Simulation summary

PtV (Pmma, No. 51) | DFT (r2SCAN) | minimum Pt–Pt interatomic distance 2.70 angstrom | shortest V–Pt bond length 2.70 angstrom | minimum V–V interatomic distance 2.70 angstrom
C₁₃H₁₀F₂N₂O₃ (P-1, No. 2) | r2SCAN+rVV10 | shortest H–N bond length 1.02 angstrom | shortest C–H bond length 1.08 angstrom | shortest H–O bond length 1.08 angstrom | shortest C–O bond length 1.23 angstrom | shortest C–N bond length 1.33 angstrom | shortest C–F bond length 1.34 angstrom
La4SnPS2 (P2/m) | r2SCAN+rVV10 | lightness in the CIE L*a*b* color space 61 | a* value 3 | b* value -3 | CIELAB chroma 4
Sc₆AsS₅ (C2/m, No. 12) | DFT (r2SCAN) (remark: metallic, and in good metals electrons carry most of the heat) | Pugh's ductility index (B/G) 1.75 | longitudinal sound velocity 6.86 km s⁻¹ | transverse sound velocity 3.91 km s⁻¹ | mean acoustic wave velocity 4.34 km s⁻¹ | Debye temp. 492 K | lower limit of lattice thermal conductivity 1.2 W m-1 K-1
GaMgBa₆ (I4/mmm, No. 139) | DFT (r2SCAN) | volume per atom 52.0 Å3/atom
GeNb₂O₆ (C2/c, No. 15) | DFT (r2SCAN) | average Bader charge of Ge 1.44 e | average Bader charge of Nb 2.88 e | average Bader charge of O -1.20 e
ZrMgSc (P4/nmm, No. 129) | DFT (r2SCAN) | ε2^inter(0.5 eV) 90 | ε2^inter(0.75 eV) 62 | ε2^inter(1 eV) 47 | ε2^inter(1.25 eV) 36 | ε2^inter(1.5 eV) 29 | ε2^inter(2 eV) 18
ZnFe₂MnC (P4/mmm, No. 123) | DFT (r2SCAN) | largest spin magnetic moment in an atom-centered sphere 2.96 Bohr magnetons